We ran LAK on r2SCAN geometries on an O atom (bonded to 2 In, 1 Ga and 1 Zn; 2.82 Å from the defect) at an O vacancy (charge 0; the missing O was bonded to 1 In and 2 Ga; nearest metals Ga at 1.5 Å, Ga at 1.7 Å, In at 2.4 Å, In at 3.2 Å and Ga at 3.6 Å) in amorphous InGaZnO4 (cooled at 3 K/ps) (remark: such values missed their lab check; a learned potential made the glass) and found that its ¹⁷O quadrupolar coupling constant C_Q is 1.92 MHz.